In6AlGaS8 in Amm2, +2.4% biaxial strain in the (010) plane / r²SCAN / volume 26.4 Å³ per atom
AuGaSSe in P-6m2, on the lattice of InGaSSe / PBE+D3(BJ) / mean distance to the nearest neighbour 2.429 Å / mean distance from the Au site to its 4 nearest neighbours 2.537 Å